First-principles data

Crystal	Symmetry	Functional	Result
monoclinic Al1 B2 Bi1 O6	#5	r²SCAN	density 4.35 g/cm^3; energy relative to competing phases 26 meV atom⁻¹; E_coh 5.99 eV/atom
AgBi3	P3m1	r2SCAN+rVV10	density 9.87 g/cm^3; energy relative to competing phases 19 meV atom⁻¹; E_coh 2.68 eV/atom; density of states at the Fermi level 0.15 per eV per atom
GeNbO4	P21/c	r²SCAN	density 4.89 g/cm^3; energy relative to competing phases 90 meV atom⁻¹; E_coh 5.89 eV/atom
orthorhombic Ba2 Cu1 N3 Zr1	#64	r²SCAN	density 5.77 g/cm^3; energy relative to competing phases 41 meV atom⁻¹; E_coh 5.05 eV/atom
monoclinic Cu1 Fe1 Hf2 O6	#14	r2SCAN+U	density 7.82 g/cm^3; energy relative to competing phases 54 meV atom⁻¹
monoclinic B1 Fe1 Na1 O6 Si1	#4	r²SCAN	density 3.71 g/cm^3; energy relative to competing phases 98 meV atom⁻¹; E_coh 5.60 eV/atom
monoclinic Bi1 In3 Te6	#11	r2SCAN+rVV10	density 5.98 g/cm^3; energy relative to competing phases 20 meV atom⁻¹; E_coh 2.91 eV/atom
LaHf3As4	P-6m2	r2SCAN+rVV10	density 9.33 g/cm^3; energy relative to competing phases 29 meV atom⁻¹; E_coh 5.88 eV/atom; density of states at the Fermi level 0.35 per eV per atom
Cd3InCr8AsS15	Pm	r²SCAN	density 4.30 g/cm^3; energy relative to competing phases 21 meV atom⁻¹; E_coh 3.84 eV/atom
orthorhombic Co4 Fe1 Ga1 Pt2	#38	r²SCAN	density 12.36 g/cm^3; energy relative to competing phases 117 meV atom⁻¹; E_coh 4.89 eV/atom; density of states at the Fermi level 0.79 per eV per atom
triclinic Cr1 O7 Si1 Te1	#2	r2SCAN+rVV10	density 4.28 g/cm^3; energy relative to competing phases 96 meV atom⁻¹; E_coh 5.01 eV/atom
monoclinic Bi1 Fr3 Na1 Pt2 Sb3	#6	r2SCAN+rVV10	density 7.16 g/cm^3; energy relative to competing phases 55 meV atom⁻¹